Calculated properties

r2SCAN ΔSCF run on amorphous Ga-Zn oxide (Ga:Zn = 1:1), Zn atom (with a share of the trapped electrons; neighbours O at 1.95 and 2.10 Å; nearest metal Zn at 2.48 Å; 1.43 Å from the defect) at an O vacancy (charge 0; the missing O was bonded to 1 Ga and 3 Zn; nearest metals Zn at 1.4 Å, Zn at 1.8 Å, Zn at 2.1 Å, Ga at 2.2 Å and Ga at 3.5 Å) (remark: not checked against measurements; a learned potential made the glass) finished: core-level Zn 2p binding-energy shift (relative to its element's mean in the defect-free film) = 0.10 eV